1. amorphous Al2O3 with 7.2 OH/nm², reaction O-H* + Mo(NtBu)2(NMe2)2 → O-Mo(NtBu)2(NMe2)* + HNMe2 (Mo(NtBu)2(NMe2)2 = bis(tert-butylimido)bis(dimethylamido)molybdenum) at a full inhibitor layer of (dimethylamino)trimethylsilane (bound by SiMe3(NMe2) + H* → SiC3H9* + C2H7N; 2.7 per nm²), less one molecule per cell,, at a gas pressure of 10 Pa, in a 1.11 nm² simulation cell: transition-state theory on HSE06-D3(BJ)//r²SCAN+rVV10 (remark: not checked against measurements; crowded by its periodic images; from a constrained structure, not a true saddle; one patch of a glass that a learned potential made; the slab has a lower form; the true top may be higher; with estimated vibrations) Arrhenius activation energy of the surface reaction starting from the adsorbed state at 250 °C 0.87 eV, common logarithm of the forward reaction rate coefficient (per second, from the adsorbed state) at 250 °C 1.8
2. clean Mo(110), reaction HfCl4 → HfCl3* + Cl* at a full inhibitor layer of butylphosphonic acid (bound by BuPO3H2 → PC4H10O3* + ½ H2; 5.9 per nm²), at a gas pressure of 10 Pa, in a 1.54 nm² simulation cell: transition-state theory on r²SCAN+rVV10 (remark: not checked against measurements; a higher saddle may lie on the way; an inhibitor lifts off the surface, over an unknown barrier; from a constrained structure, not a true saddle; includes a rearrangement of the surface; the inhibitors move aside, over an unknown barrier; the top may be a constrained point on the way into the layer; with estimated vibrations) Arrhenius activation energy of the surface reaction starting from the adsorbed state at 250 °C 1.45 eV, log10 of the forward prefactor in s⁻¹ at 250 °C, with the adsorbed state as the initial state 12.5, common logarithm of the forward reaction rate coefficient (per second, from the adsorbed state) at 250 °C -1.5, log10 of the forward rate per site in s⁻¹ at 250 °C, ignoring the reverse reaction -11.4
3. amorphous Si3N4 with 4.3×10¹⁴ cm⁻² NH2 and 4.3×10¹⁴ cm⁻² NH, reaction N-H* + RuCpEt(CO)2 → N-RuEt(CO)2* + CpH (RuCpEt(CO)2 = dicarbonyl(cyclopentadienyl)(ethyl)ruthenium), at a gas pressure of 10 Pa, in a 1.16 nm² simulation cell: transition-state theory on optB88-vdW//r²SCAN+rVV10 (remark: r2SCAN+rVV10 missed its lab check on sticking probabilities; a higher saddle may lie on the way; its edge-sharing tetrahedra may be unusually reactive; one patch of a glass that a learned potential made; the slab has a lower form) Arrhenius activation energy of the surface reaction starting from the adsorbed state at 250 °C 1.42 eV, common logarithm of the forward reaction rate coefficient (per second, from the adsorbed state) at 250 °C -1.6, log10 of the reverse rate constant in s⁻¹ at 250 °C 8.6, log10 of the reactive sticking coefficient at 250 °C -11.4
4. clean (100)-oriented TiN surface, reaction Mo(NMe2)4 → C8H23MoN4* + H* (by C-H scission, on the surface's metal atoms; Mo(NMe2)4 = tetrakis(dimethylamido)molybdenum) at a full inhibitor layer of aniline (bound by aniline → C6H6N* + ½ H2; 4.5 per nm²), less one molecule per cell,, at a gas pressure of 10 Pa, in a 1.78 nm² simulation cell: transition-state theory on rev-vdW-DF2//r²SCAN+rVV10 (remark: not checked against measurements; from a constrained structure, not a true saddle; with estimated vibrations) Arrhenius activation energy of the surface reaction starting from the adsorbed state at 250 °C 1.72 eV, common logarithm of the forward reaction rate coefficient (per second, from the adsorbed state) at 250 °C -8.6, log10 of the reactive sticking coefficient at 250 °C -21.8
5. hydroxylated m-ZrO2(-111) with 4.5 bridging OH/nm², reaction O-H* + Ru(tmm)(CO)3 → O-Ru(CO)3(tmm·H)* (Ru(tmm)(CO)3 = tricarbonyl(trimethylenemethane)ruthenium) at a full inhibitor layer of trimethoxy(propyl)silane (bound by Si(nPr)(OMe)3 + H* → SiC5H13O2* + CH4O; 2.3 per nm²), at a gas pressure of 10 Pa, in a 1.33 nm² simulation cell: transition-state theory on optB88-vdW//r²SCAN+rVV10 (remark: not checked against measurements; from a constrained structure, not a true saddle; with estimated vibrations) Arrhenius activation energy of the surface reaction starting from the adsorbed state at 250 °C 3.60 eV, common logarithm of the forward reaction rate coefficient (per second, from the adsorbed state) at 250 °C -21.4, log10 of the reactive sticking coefficient at 250 °C -34.5
6. amorphous SiO2 with 4.1 OH per nm², reaction O-H* + Hf(NMe2)4 → O-Hf(NMe2)3* + HNMe2 (Hf(NMe2)4 = tetrakis(dimethylamido)hafnium) at a full inhibitor layer of bis(dimethylamino)dimethylsilane (bound by SiMe2(NMe2)2 + H* → SiC4H12N* + C2H7N; 2.1 per nm²), 1.45 nm² cell, gas at 10 Pa: transition-state theory on HSE06-D3(BJ)//r²SCAN+rVV10 (remark: not checked against measurements; one patch of a glass that a learned potential made; the slab has a lower form; with estimated vibrations) Arrhenius activation energy of the surface reaction starting from the adsorbed state at 250 °C 0.63 eV, common logarithm of the forward reaction rate coefficient (per second, from the adsorbed state) at 250 °C 5.2, log10 of the reverse rate constant in s⁻¹ at 250 °C 3.9, log10 of the reactive sticking coefficient at 250 °C -7.6
7. clean Ru(10-10), reaction HfCl4 → HfCl3* + Cl*, at a gas pressure of 10 Pa, in a 0.92 nm² simulation cell: transition-state theory on optB88-vdW//r²SCAN+rVV10 (remark: r2SCAN+rVV10 missed its lab check on sticking probabilities; its electronic state is in doubt; r2SCAN+rVV10's magnetism here may be an artefact) Arrhenius activation energy of the surface reaction starting from the adsorbed state at 250 °C 0.25 eV, common logarithm of the forward reaction rate coefficient (per second, from the adsorbed state) at 250 °C 10.4, log10 of the reverse rate constant in s⁻¹ at 250 °C 11.5, log10 of the forward rate per site in s⁻¹ at 250 °C, ignoring the reverse reaction 4.1
8. bare Cu(111), reaction C2H5* + H2O → C2H6 + OH* at a full inhibitor layer of iodoethane (bound by EtI → C2H5* + I*; 2.7 per nm²), 1.48 nm² cell, gas at 10 Pa: transition-state theory on r²SCAN+rVV10 (remark: this method missed its lab check on layers' densities and losses) Arrhenius activation energy of the surface reaction starting from the adsorbed state at 250 °C 0.46 eV, log10 of the forward prefactor in s⁻¹ at 250 °C, with the adsorbed state as the initial state 12.5, common logarithm of the forward reaction rate coefficient (per second, from the adsorbed state) at 250 °C 8.1, log10 of the reverse rate constant in s⁻¹ at 250 °C -3.3, Arrhenius activation energy for desorption of the gaseous product at 250 °C 0.28 eV, log10 of the frequency factor for desorption of the gaseous product in s⁻¹ at 250 °C 14.1
9. clean W(110), reaction Hf(NMe2)4 → C8H23HfN4* + H* (by C-H scission; Hf(NMe2)4 = tetrakis(dimethylamido)hafnium) at a full inhibitor layer of 3-hexyne (bound by hexyne → C6H9* + ½ H2; 3.4 per nm²), at a gas pressure of 10 Pa, in a 1.48 nm² simulation cell: transition-state theory on r²SCAN+rVV10 (remark: not checked against measurements; an unconfirmed saddle; with estimated vibrations) Arrhenius activation energy of the surface reaction starting from the adsorbed state at 250 °C 1.59 eV, log10 of the forward prefactor in s⁻¹ at 250 °C, with the adsorbed state as the initial state 8.5, common logarithm of the forward reaction rate coefficient (per second, from the adsorbed state) at 250 °C -6.8, log10 of the reactive sticking coefficient at 250 °C -19.9
10. amorphous HfO2 with 6.7 OH/nm², reaction O-H* + Hf(OtBu)4 → O-Hf(OtBu)3* + tBuOH (Hf(OtBu)4 = tetrakis(tert-butoxo)hafnium) at a full inhibitor layer of butanethiol (bound by BuSH + OH* → C4H9S* + H2O; 3.3 per nm²), less one molecule per cell,, at a gas pressure of 10 Pa, in a 1.19 nm² simulation cell: transition-state theory on r²SCAN+rVV10 (remark: not checked against measurements; an unconfirmed saddle; crowded by its periodic images; one patch of a glass that a learned potential made; with estimated vibrations) Arrhenius activation energy of the surface reaction starting from the adsorbed state at 250 °C 0.21 eV, log10 of the forward prefactor in s⁻¹ at 250 °C, with the adsorbed state as the initial state 10.4, common logarithm of the forward reaction rate coefficient (per second, from the adsorbed state) at 250 °C 8.4
11. clean Co(0001), reaction CoCp2 → C10H9Co* + H* (by C-H scission; CoCp2 = bis(cyclopentadienyl)cobalt) at a full inhibitor layer of acetylacetone (enol) (bound by Hacac → C5H7O2* + ½ H2; 2.7 per nm²), at a gas pressure of 10 Pa, in a 1.47 nm² simulation cell: transition-state theory on r²SCAN+rVV10 (remark: not checked against measurements; the inhibitors move aside, over an unknown barrier; with estimated vibrations) Arrhenius activation energy of the surface reaction starting from the adsorbed state at 250 °C 2.77 eV, log10 of the forward prefactor in s⁻¹ at 250 °C, with the adsorbed state as the initial state 11.2, common logarithm of the forward reaction rate coefficient (per second, from the adsorbed state) at 250 °C -15.5, log10 of the reactive sticking coefficient at 250 °C -27.1
12. bare C54-TiSi2(001), reaction Mo(cht)(CO)3 → Mo(cht)(CO)2* + CO* (Mo(cht)(CO)3 = tricarbonyl(cycloheptatriene)molybdenum), 1.57 nm² cell, gas at 10 Pa: transition-state theory on r²SCAN+rVV10 (remark: this method missed its lab check on sticking probabilities; a lower, reacted state exists; a structure isn't fully relaxed; includes a rearrangement of the surface; other bonds change too; the adsorbed molecule has a nearly broken bond; the slab has a lower form) Arrhenius activation energy of the surface reaction starting from the adsorbed state at 250 °C 0.34 eV, log10 of the forward prefactor in s⁻¹ at 250 °C, with the adsorbed state as the initial state 13.3, common logarithm of the forward reaction rate coefficient (per second, from the adsorbed state) at 250 °C 10.1, log10 of the forward rate per site in s⁻¹ at 250 °C, ignoring the reverse reaction 4.1